First-principles data

formula	space group	method	remark	result
orthorhombic Ag₂AlAu₂	Cmc2₁, no. 36	r²SCAN	-	states at Fermi level with spin-orbit coupling 0.29 per eV per atom
orthorhombic La₃RuSb	Pnma, no. 62	r²SCAN+rVV10	-	states at Fermi level with spin-orbit coupling 0.62 per eV per atom
orthorhombic Al₃Cu₂Hf₂NiSc	Amm2, no. 38	r²SCAN	-	states at Fermi level with spin-orbit coupling 0.51 per eV per atom; cohesive energy with spin-orbit coupling 4.89 eV/atom
rhombohedral Sn₃SrZn₃	R3̄m, no. 166	r²SCAN	-	states at Fermi level with spin-orbit coupling 0.35 per eV per atom
orthorhombic NiRhSn₂	Pmc2₁, no. 26	r²SCAN	-	states at Fermi level with spin-orbit coupling 0.37 per eV per atom
monoclinic Ag₂Au₃Ga	C2/c, no. 15	r²SCAN	-	states at Fermi level with spin-orbit coupling 0.28 per eV per atom
hexagonal B₂Ir₃Th	P6/mmm, no. 191	r²SCAN	-	states at Fermi level with spin-orbit coupling 0.31 per eV per atom
monoclinic NbSi₄W	C2/m, no. 12	r²SCAN	-	states at Fermi level with spin-orbit coupling 0.25 per eV per atom; cohesive energy with spin-orbit coupling 5.79 eV/atom
monoclinic Eu₅I₃O₁₀Se₂	C2/m, no. 12	r²SCAN	-	states at Fermi level with spin-orbit coupling 0.74 per eV per atom
SrInIrO6	P-31c	r²SCAN	-	states at Fermi level with spin-orbit coupling 0.53 per eV per atom
trigonal Hf₃Sc₄Zr₂	P3m1, no. 156	r²SCAN	-	states at Fermi level with spin-orbit coupling 0.81 per eV per atom; cohesive energy with spin-orbit coupling 4.99 eV/atom
Rh5Pt6Cu	Immm	r²SCAN	-	states at Fermi level with spin-orbit coupling 1.40 per eV per atom; cohesive energy with spin-orbit coupling 5.13 eV/atom
Cu5Sn	C2	r²SCAN	-	states at Fermi level with spin-orbit coupling 0.28 per eV per atom
orthorhombic Ir₃TiZr₂	Imma, no. 74	r²SCAN	-	states at Fermi level with spin-orbit coupling 0.43 per eV per atom; cohesive energy with spin-orbit coupling 6.74 eV/atom
Ba2DyReO6	Fm-3m	r²SCAN	4f levels left out	states at Fermi level with spin-orbit coupling 0.29 per eV per atom
hexagonal NiPtSn₂Zn₃	P6₃/mmc, no. 194	r²SCAN	-	states at Fermi level with spin-orbit coupling 0.26 per eV per atom